Task: estimate the DFT (PBEsol) result for Ag2SnSe2Te (space group Cmc21) (at 1 GPa).
Answer: volume 28.1 Å³/atom

Task: estimate the PET-OMat-S (machine-learned potential) result for CoPt2Ni5 (space group I4/mmm) (-1.5% uniaxial strain along [001]).
Answer: volume 12.1 Å³/atom